DFT results

r²SCAN on HSE06 geometries predicts that Ru on Ga's site in wurtzite GaN (space group P63mc) (charge -1, spin 2, about Cs symmetry, nucleus: Ga with 4 N at 1.90 to 1.97 Å, 3.16 Å from the atom with the most spin, mean of 2 alike) (remark: the ground state is unsure; the isotropic part lacks core polarization; in a test radical the isotropic part was over 25% off the all-electron value) has a ⁶⁹Ga isotropic hyperfine coupling of 9.44 MHz and a ⁶⁹Ga anisotropic hyperfine parameter b (A∥ = a + 2b) of 0.70 MHz.